According to rev-vdW-DF2, the band of the rock of CH3 bonded to C (mixed with the twist of CH2 bonded to C and Zn; 2 modes per cell) at the reacting site after the step Hf-O-H* + ZnEt2 → Hf-O-ZnEt* + C2H6 (earlier: HfCl4 binds at O-H and loses Cl as HCl, then H2O replaces the grafted group's Cl with OH, releasing HCl (three times)) on α-cristobalite SiO2(101) surface with 4.9 single silanol groups per nm² (1.6 nm² per periodic cell) (remark: such values missed their lab check in r2SCAN+rVV10; the product may have lower forms) has a harmonic vibrational frequency (intensity-weighted average) of 928 cm^-1.